{"formula": "gaseous CH2I⁻", "case": "singlet, anion of: iodomethyl radical", "xc": "ωB97X-D3(BJ)", "C-H distance (center to ligand) [Å]": 1.106, "C-I distance [Å]": 2.252, "H-C-H angle [degrees]": 104, "H-C-I angle [degrees]": 98}
{"formula": "gas-phase abstraction Ir(acac)(CO)2 + NH2 → Ir(CH3C(O)CHC(CH2)O)(CO)2 + NH3", "case": "acac: acetylacetonate", "xc": "ωB97X-D3(BJ)", "C-H distance (reacting bond in the first reactant) [Å]": 1.10, "C-H Mayer bond order (reacting bond in the first reactant)": 0.95, "Hirshfeld charge on the Ir in the first reactant [e]": 0.09, "Hirshfeld charge on the C at the reaction site in the first reactant [e]": -0.11}
{"formula": "gaseous Si(CH3)3(OH)", "xc": "PBE0-D3(BJ)", "C-H distance [Å]": 1.09, "shortest Si-C distance [Å]": 1.860, "longest Si-C distance [Å]": 1.87, "Si-O distance [Å]": 1.66, "O-H distance [Å]": 0.96}
{"formula": "reactant complex of the gas-phase abstraction Ir(MeCp)(cod) + CH3 → Ir(cyclo[CH2CH2CHCHCH2CHCHCH])(MeCp) + CH4", "case": "doublet; cod: 1,5-cyclooctadiene", "xc": "ωB97X-D3(BJ)", "C-H distance (bond that the reaction breaks) [Å]": 1.10, "C-H Mayer bond order (bond that the reaction breaks)": 0.94, "C-H distance (bond that the reaction forms) [Å]": 3.02, "C-H Mayer bond order (bond that the reaction forms)": 0.00}
{"formula": "gaseous CHCOH", "xc": "PBE0-D3(BJ)", "C-H distance [Å]": 1.06, "C-C distance [Å]": 1.20, "C-O distance [Å]": 1.30, "O-H distance [Å]": 0.96}
{"formula": "transition state of the gas-phase abstraction Ir(EtCp)(cod) + CH3 → Ir(cyclo[C(CHCH3)CHCHCHCH])(cod) + CH4", "case": "doublet path; cod: 1,5-cyclooctadiene", "xc": "ωB97X-D3(BJ)", "C-H distance (breaking bond) [Å]": 1.29, "C-H Mayer bond order (breaking bond)": 0.54, "C-H distance (forming bond) [Å]": 1.41, "C-H Mayer bond order (forming bond)": 0.50}
{"formula": "gas-phase abstraction Rh(EtCp)(chd) + H → Rh(cyclo[C(CH2CH2)CHCHCHCH])(chd) + H2", "case": "chd: 1,3-cyclohexadiene", "xc": "ωB97X-D3(BJ)", "C-H distance (reacting bond in the first reactant) [Å]": 1.10, "C-H Mayer bond order (reacting bond in the first reactant)": 0.97, "Hirshfeld charge on the Rh in the first reactant [e]": 0.33, "Hirshfeld charge on the C at the reaction site in the first reactant [e]": -0.12}
{"formula": "gaseous SiCl3N(C(CH3)(NCH3))(CH3)", "xc": "PBE0-D3(BJ)", "C-H distance [Å]": 1.09, "shortest C-N distance [Å]": 1.290, "longest C-N distance [Å]": 1.44, "C-C distance [Å]": 1.48, "Si-N distance [Å]": 1.79, "shortest Si-Cl distance [Å]": 2.070}
{"formula": "the transition state of the gas-phase oxidative addition Ru(dmbd)(CO)2 + CH4 → RuH(dmbd)(CH3)(CO)2", "case": "singlet path, step 1 of 2; dmbd: 2,3-dimethylbutadiene", "xc": "ωB97X-D3(BJ)", "C-H distance (bond that the reaction breaks) [Å]": 1.10, "C-H Mayer bond order (bond that the reaction breaks)": 0.98, "Ru-C distance (bond that the reaction forms) [Å]": 3.73, "Ru-C Mayer bond order (bond that the reaction forms)": 0.03, "Ru-H distance (bond that the reaction forms) [Å]": 2.81, "Ru-H Mayer bond order (bond that the reaction forms)": 0.04}
{"formula": "transition state of the gas-phase abstraction Ru(chd)(CO)3 + CH3 → Ru(cyclo[CH2CHCHCHCHCH])(CO)3 + CH4", "case": "doublet path; chd: 1,3-cyclohexadiene", "xc": "ωB97X-D3(BJ)", "C-H distance (breaking bond) [Å]": 1.27, "C-H Mayer bond order (breaking bond)": 0.57, "C-H distance (forming bond) [Å]": 1.44, "C-H Mayer bond order (forming bond)": 0.47}
{"formula": "gas-phase abstraction Ru(cymene)(tmm) + H → Ru(cyclo[C(C(CH3)2)CHCHC(CH3)CHCH])(tmm) + H2", "case": "cymene: p-cymene, tmm: trimethylenemethane", "xc": "ωB97X-D3(BJ)", "C-H distance (reacting bond in the first reactant) [Å]": 1.10, "C-H Mayer bond order (reacting bond in the first reactant)": 0.92, "Hirshfeld charge on the Ru in the first reactant [e]": 0.34, "Hirshfeld charge on the C at the reaction site in the first reactant [e]": -0.03}
{"formula": "gas-phase abstraction Cu(acac)2 + OH → Cu(CH3C(O)CHC(CH2)O)(acac) + H2O", "case": "acac: acetylacetonate", "xc": "ωB97X-D3(BJ)", "C-H distance (reacting bond in the first reactant) [Å]": 1.10, "C-H Mayer bond order (reacting bond in the first reactant)": 0.95, "Hirshfeld charge on the Cu in the first reactant [e]": 0.65, "Hirshfeld charge on the C at the reaction site in the first reactant [e]": -0.11}